Computed values

[r²SCAN] θ-aluminium oxide in No. 12, Si dopant on an Al site adjacent to a vacant O site, charge state -1, 3-fold coordinated O site, C1 symmetry: ⟨d(Si–O)⟩ over 2 O neighbors of the defect Si = 1.741 angstrom, net μ_spin = 0 Bohr magnetons
[HSE06 at r2SCAN's lattice] hafnium dioxide in No. 29, Si dopant on a Hf site adjacent to a Ta dopant on a Hf site, charge state -1, C1 symmetry: ⟨d(Si–O)⟩ over 2 O neighbors of the defect Si = 1.775 angstrom
[PBEsol at r2SCAN's lattice] hexagonal lanthanum(III) oxide in No. 164, F dopant on an O site adjacent to a Si dopant on a La site, q = 0, 4-fold coordinated O site, C1 symmetry (nearly Cs): ⟨d(Si–O)⟩ over 2 O neighbors of the defect Si = 1.748 angstrom, ⟨d(F–La)⟩ over 3 La neighbors of the defect F = 2.461 angstrom